Computed values

With DFT (r2SCAN), we obtain for In2GaAlN2P2 in Pm a crystal density of 4.850 g/cm3, a mean NN distance of 2.109 angstrom, a length of lattice vector a of 6.415 angstrom, a lattice parameter b of 3.678 angstrom, a lattice constant c of 12.26 angstrom and a cell angle beta (conventional cell) of 99.67 degrees.
Calculations on Al8N2P4SbAs in Amm2, no. 38 with DFT (r2SCAN) yield a crystal density of 3.167 g/cm3, a mean NN distance of 2.165 angstrom, a length of lattice vector a of 7.645 angstrom, a lattice parameter b of 7.465 angstrom, a lattice constant c of 10.37 angstrom and an average bond length from As to its 4 closest atoms of 2.456 angstrom.
With DFT (r2SCAN), we obtain for Al4GaSb3Se3 in Pmm2, no. 25 a crystal density of 4.163 g/cm3, a mean NN distance of 2.469 angstrom, a length of lattice vector a of 4.163 angstrom, a lattice parameter b of 12.44 angstrom, a lattice constant c of 6.007 angstrom and an average bond length from Al to its 4 closest atoms of 2.546 angstrom.
Calculations on Y4NiPd2PtAs4 in Pm, no. 6 with DFT (r2SCAN) yield a crystal density of 7.906 g/cm3, a mean NN distance of 2.617 angstrom, a length of lattice vector a of 7.325 angstrom, a lattice parameter b of 4.225 angstrom, a lattice constant c of 7.614 angstrom and a cell angle beta (conventional cell) of 90.01 degrees.
Calculations on Zr4Co3NiGe4 in I-42m with DFT-PBEsol yield a crystal density of 8.066 g/cm3, a mean NN distance of 2.513 angstrom, a length of lattice vector a of 5.352 angstrom, a lattice constant c of 12.81 angstrom, an average bond length from Co to its 12 closest atoms of 2.629 angstrom and an average bond length from Ni to its 12 closest atoms of 2.634 angstrom.
Calculations on V4Fe3CoPt2Ni6 in C2, no. 5 with DFT-PBEsol yield a crystal density of 10.40 g/cm3, a mean NN distance of 2.500 angstrom, a length of lattice vector a of 5.054 angstrom, a lattice parameter b of 14.65 angstrom, a lattice constant c of 5.054 angstrom and a cell angle beta (conventional cell) of 90.04 degrees.
With hybrid DFT (HSE06), we obtain for Mg3ZnC4N8 in R-3m a crystal density of 2.849 g/cm3, a mean NN distance of 1.464 angstrom, a length of lattice vector a of 6.543 angstrom, a lattice constant c of 14.07 angstrom, an average bond length from Mg to its 6 closest atoms of 2.198 angstrom and an average bond length from Zn to its 6 closest atoms of 2.202 angstrom.
Calculations on InSeS in Cm, no. 8 with rVV10 yield a crystal density of 4.933 g/cm3, a mean NN distance of 2.508 angstrom, a mean shortest distance from Se to any other atom of 2.466 angstrom and a mean shortest distance from S to any other atom of 2.424 angstrom.
Calculations on corundum-type V2O3 with DFT (r2SCAN) yield a crystal density of 4.949 g/cm3, a mean NN distance of 1.973 angstrom, a length of lattice vector a of 4.982 angstrom, a lattice constant c of 14.04 angstrom and an average bond length from V to its 6 closest atoms of 2.021 angstrom. Experiment gives it a density of 5.0216 g/cm³ (corundum, 298 K, X-ray diffraction) and a = 4.952, c = 14.005 Å (corundum, 298 K).
Calculations on InGa2AlN2P2 in Pm, no. 6 with DFT (r2SCAN) yield a crystal density of 4.624 g/cm3, a mean NN distance of 2.062 angstrom, a length of lattice vector a of 6.261 angstrom, a lattice parameter b of 3.609 angstrom, a lattice constant c of 11.98 angstrom and a cell angle beta (conventional cell) of 99.88 degrees.
Calculations on In8Bi3P5 in C2, no. 5 with DFT (r2SCAN) yield a crystal density of 5.568 g/cm3, a mean NN distance of 2.628 angstrom, a length of lattice vector a of 13.90 angstrom, a lattice parameter b of 10.63 angstrom, a lattice constant c of 8.813 angstrom and a cell angle beta (conventional cell) of 128.8 degrees.
Calculations on Hf3ZrSe8 in P1 with DFT (r2SCAN) yield a crystal density of 7.599 g/cm3, a mean NN distance of 2.642 angstrom, a length of lattice vector a of 6.371 angstrom, a lattice parameter b of 6.461 angstrom, a lattice constant c of 6.680 angstrom and an average bond length from Zr to its 7 closest atoms of 2.764 angstrom.